Computed values

## Ag3Hg2In3Te8 (space group P-4)
r²SCAN results
theoretical density: 6.30 g/cc
formation energy ΔEcp relative to the most competing phases: 2 meV/atom
atomization energy per atom: 2.51 eV per atom